First-principles data

At the r²SCAN level, MoReAl2Si2 in P4mm shows a net magnetic moment of 0.00 μB/atom.

At the Boltzmann equation in r2SCAN level, PtSe2 in Fd-3m (temperature: 100) shows a mean lattice thermal conductivity at 100 K by the Boltzmann equation in r2SCAN of 97.38 W/(m K), a lattice thermal conductivity in its worst direction at 100 K by the Boltzmann equation in r2SCAN of 97.38 W/(m K), a ratio of the best direction's lattice thermal conductivity to the worst's at 100 K by the Boltzmann equation in r2SCAN of 1.00, a mean width of the phonons, as a share of their frequency, at 100 K by the Boltzmann equation in r2SCAN of 0.05 % and a share of the lattice thermal conductivity that is tunnelling between modes at 100 K by the Boltzmann equation in r2SCAN of 0.53 %.